{"compound": "GeOsV6", "space_group": "Pm-3", "system": "As-for-Ge substitution (As_Ge), 1 out of 4", "method": "GGA-PBE", "mean density of states in a window of roughly ±0.4 eV centred on EF [states/eV per atom]": 0.919}
{"compound": "MoSe4W", "space_group": "Pmmn", "system": "two-dimensional crystal, 3-layer stack", "method": "PBE+D3(BJ)", "cleaving energy [J/m²]": 0.6}